Computed values

We ran transition-state theory on optB88-vdW//r2SCAN+rVV10 (no better than guessing on published processes) on the initial uptake of pentakis(dimethylamido)tantalum after the inhibitor (dimethylamino)trimethylsilane (100 Pa; a full layer wherever it stays) on bare W(110) versus methylated amorphous SiO2 (a model of SiOCH), with 2.8 Si-CH3 and 1.4 OH per nm² (precursor at 10 Pa) (remark: r2SCAN+rVV10 missed its lab check on sticking probabilities; first steps on ideal surfaces, not a film's selectivity; one patch of a glass that a learned potential made; the slab may have a lower form; this approach missed its lab check on selectivity; uptake on W(110) is rough) and found that its log10 of the W(110)/SiOCH uptake rate ratio at 150 °C is -29.7, its log10 of the W(110)/SiOCH uptake rate ratio at 250 °C is -24.9 and its log10 of the W(110)/SiOCH uptake rate ratio at 350 °C is -21.6.